Computed values

When Zr₂CTe in P6₃/mmc is calculated with DFT (LDA), the mean surface energy of the equilibrium shape is 1.60 J/m², the share of the equilibrium shape on its main form of face is 34 %, the flatness of the equilibrium shape is 1.175, the elongation of the equilibrium shape is 1, the sphericity of the equilibrium shape is 0.94 and the formation energy of a 5 nm particle is -0.810 eV per atom.

We ran DFT-PBEsol on Hf₂TaC₂ in C2/c and found that its net magnetic moment is 0.00 μB/atom.

We ran DFT-r2SCAN on CaNi6Ge4 in P-6m2 and found that its mean energy of a set of vacancies is 1.15 eV.

When LiCaGaF6 in P-31c is calculated with DFT-HSE06, the volume is 12.3 Å³/atom.

We ran DFT-r2SCAN on the (131) surface of Nb5Ru in Cmmm (remark: on (131), next to Nb) and found that its barrier to splitting adsorbed N2 in r2SCAN is 0.69 eV and its energy of N2's fragments side by side in r2SCAN is -4.00 eV.

When Co2SiO4 (olivine, Pnma) is measured, the ordered moment is 3.86 μB (single crystal, for Co, 2.5 K, Co1 site (0,0,0), total moment, single-crystal neutron diffraction). We ran DFT-HSE06 on modified spinel Co₂SiO₄ and found that its largest atomic moment is 2.63 μB, its magnetisation is 0.00 T and its lead of parallel spins over the best other order is -23 meV per magnetic atom.

When the (10-11) surface of Na4Ti5O12 in P-3 is calculated with r2SCAN+rVV10, the surface energy is 1.12 J/m2.

We ran the study of doping limits (r2SCAN+rVV10, against HSE06's band edges) on Bi3SbSe3 in P21/m and found that its n-type doping limit below the conduction-band bottom is 0.00 eV, its p-type doping limit above the valence-band top is 0.65 eV and its higher doping limit is 0.65 eV.

We ran DFT-r2SCAN on the (100) surface of La3Zn4Ga4 in Immm and found that its surface energy is 1.19 J/m2.

When a neutral O-site vacancy in CuO in P4₂/mmc (O-rich growth conditions) is calculated with DFT-r2SCAN, the formation energy is 2.72 eV.

We ran r2SCAN+rVV10 on Hg2Nb2O7 in Fd-3m and found that its density is 8.14 g/cm³, its energy above competing phases is -18 meV/atom and its cohesive energy is 5.23 eV/atom.

When Cu₈Al₁₅RhO₃₂ in C2/m is calculated with r2SCAN+U, the density is 4.81 g/cm³ and the energy above competing phases is 39 meV/atom.

When BaMgTe₂(100) surface in Pnma is calculated with DFT-r2SCAN, the surface energy is 0.45 J/m2.

When Ti₂Zn₂In in Cmmm is calculated with r2SCAN+rVV10, the elongation of the equilibrium shape is 1.11, the flatness of the equilibrium shape is 1.048, the share of the equilibrium shape on its main form of face is 39 %, the mean surface energy of the equilibrium shape is 1.68 J/m², the formation energy of a 5 nm particle is -0.031 eV per atom and the sphericity of the equilibrium shape is 0.93.

When H in an interstitial position in As₁₆S₁₇ in P1 is calculated with the study of a defect in DD-RSH-CAM (on r2SCAN+rVV10's structures), the defect's acceptor level by DD-RSH-CAM, above the valence-band top is 1.61 eV, the defect's deepest level by DD-RSH-CAM, from the nearer band edge is 1.41 eV and the interstitial hydrogen's donor level below the conduction-band bottom, by DD-RSH-CAM is 1.41 eV.

We ran DFT-HSE06 on KSbSe₂ in P1̄ and found that its computed least direct gap is 2.13 eV and its computed band gap with spin-orbit coupling is 2.04 eV.